Simulation summary

Task: estimate the OFR2 result for neutral antisite Se on the W sublattice (SeW) (site 2 of 2) in NbW3S6Se2 (P-6m2, hexagonal) (36-atom cell).
Answer: DOS near E_F (about ±0.4 eV) 0.290 states/eV per atom

Q: What does HISS give for TiSiO4 (P21/c)?
A: The computed E_gap is 4.04 eV.

Task: estimate the DFT-HSE06 result for VGe2 (P6222).
Answer: average volume per atom 14.2 Å3/atom

Q: What does DFT-PBEsol give for a neutral missing Zn atom (Va_Zn) (next to 2 V and 10 Zn) in VZn7 (Fm-3m, cubic) (32-atom cell)?
A: The DOS near E_F (about ±0.4 eV) is 0.519 states/eV per atom and the spin polarization near the Fermi level is -3.87 %.